PbSbAsO6 in P312 (on the lattice of BaSbAsO6) was studied in GW (G0W0 from r²SCAN), where its theoretical band gap equals 4.40 eV.
Ag3 Nb1 in P4/nmm was studied in DFT-r2SCAN, where its mean density of states in a window of roughly ±0.2 eV centred on E$_{F}$ equals 0.426 states/eV per atom.
Be1 Ge1 N2 in I-42d was studied in MACE-MPA-0 (machine-learned potential), where its elastic stiffness coefficient c$_{44}$ equals 203.9 GPa, its Poisson's ratio ν$_{H}$ in the Hill approximation equals 0.207, its v$_{L}$ (polycrystal) equals 9.001 km s⁻¹, its aggregate shear-wave velocity V$_{S}$ equals 5.470 km s⁻¹ and its Debye temperature from elastic constants equals 850.7 K.
Within DFT-PBEsol, Cd3Pb4S3Se4 in R3m is found to have an average volume per atom of 24.5 Å³/atom.
Within HSE06+D3, Pt1 S6 Zr2 in P-31m is found to have a theoretical min. direct gap of 2.264 eV and a median of the energy distribution of optical transitions of 4.917 eV.
Cs1 Ga1 Te2 in Ama2 (+1.5% shear strain between [100] and [001]) was studied in DFT-HSE06, where its theoretical min. direct gap equals 2.338 eV, its m$_{h}$* (harmonic average over directions) equals 0.827 mₑ, its E(ε) − E(0) equals -0.006 meV/atom and its shear stress σ$_{s}$ equals 0.000 GPa.
Al4 In1 Ir5 in P4/mmm was studied in DFT-PBEsol, where its mean density of states in a window of roughly ±0.2 eV centred on E$_{F}$ equals 0.241 states/eV per atom, its G$_{Hill}$ equals 110.3 GPa, its E$_{Hill}$ equals 285.6 GPa, its elastic stiffness coefficient c$_{11}$ equals 401.1 GPa, its elastic stiffness coefficient c$_{12}$ equals 132.4 GPa and its elastic stiffness coefficient c$_{13}$ equals 169.8 GPa.
Within AM05, Ag1 Al2 Cu2 Pt3 in Pmmm is found to have a theoretical band gap of 0.00 eV.
Within EAM (force field), Fe1 Pd2 in Pnma (remark: without LO-TO splitting) is found to have a highest-frequency Γ mode without LO–TO splitting of 231 cm-1.
C$_{18}$H$_{12}$N$_{2}$Se$_{2}$ in P-1 was studied in rVV10, where its cell length a equals 3.512 angstrom, its lattice parameter b equals 8.071 angstrom, its unit-cell parameter c equals 13.00 angstrom, its crystal density equals 1.923 g/cm3, its average nearest-neighbor distance ⟨d$_{NN}$⟩ equals 1.201 angstrom and its min. C–1NN distance equals 1.088 angstrom.
In2 Os1 in Fddd was studied in DFT-r2SCAN (remark: doubtful: it includes the strain energy of another functional's geometry), where its E$_{form}$ equals 0.29 eV atom⁻¹.
Within DFT-HSE06, cubic GeSe (remark: doubtful: it includes the strain energy of another functional's geometry) is found to have an energy difference ΔE with respect to the Pmma phase of 68.59 meV/atom.
Within SCAN, Al1 Mo4 N2 Ru1 in P-6m2 (-1.5% uniaxial strain along [11-20]) is found to have a theoretical band gap of 0.00 eV.
Within r²SCAN+D3(BJ), At2 Cl1 La1 in R3m (+2% biaxial strain in the (0001) plane) is found to have an average volume per atom of 40.4 Å³/atom.
Co4 Fe1 Pt1 in Pmm2 was studied in EAM (force field), where its bulk elastic modulus equals 178 GPa.
Within rVV10, Nb1 Se4 V1 in Pm is found to have a mean density of states in a window of roughly ±0.2 eV centred on E$_{F}$ of 0.440 states/eV per atom, a near-E$_{F}$ spin polarization of -56.68 %, a G$_{Hill}$ of 22.40 GPa, an E$_{Hill}$ of 57.25 GPa, a largest single-site spin moment (m$_{max}$) of 1.152 μ_B and a Poisson's ratio ν$_{H}$ in the Hill approximation of 0.278.
Mg1 O6 Sn5 in P4mm (-1% biaxial strain in the (001) plane) was studied in DFT-r2SCAN, where its theoretical min. direct gap equals 1.593 eV.
B2 Cr1 Ga1 O6 in R-3 was studied in PBEsol+SOC, where its theoretical band gap equals 2.09 eV.
Within DFT-PBEsol, Be3 S5 Se2 Zn4 in R3m (+2.25% shear strain between [1-100] and [0001]) is found to have a m$_{h}$* (harmonic average over directions) of 0.476 mₑ, an E(ε) − E(0) of 0.985 meV/atom and a shear stress σ$_{s}$ of 0.786 GPa.
C10H8N6 in P21 was studied in r²SCAN+D3(BJ) (remark: doubtful), where its m$_{h}$* (harmonic average over directions) equals 7.636 mₑ.
TiRu2Al5 in Cm was studied in optB88-vdW (remark: doubtful: it includes the strain energy of another functional's geometry), where its E$_{form}$ equals -0.33 eV atom⁻¹.
Within evGW@r²SCAN, K1 O1 Tl1 in C2/m (-2.4% uniaxial strain along [010]) is found to have a theoretical min. direct gap of 3.123 eV.
Pd2 Sn2 Y1 in I4/mmm was studied in DFT-PBEsol, where its min. optical phonon freq. at Γ (imag. as negative) equals -31.05 cm-1, its reflectivity at 589 nm equals 43.70 %, its real refractive index (589 nm) equals 2.243, its Im(ñ) at 589 nm equals 2.328, its real refractive index (193 nm) equals 1.521 and its Im(ñ) at 193 nm equals 2.027.
Ba2 O9 Pb1 Sr1 Zr2 in P-3m1 was studied in mTASK, where its electron effective mass equals 0.56 mₑ.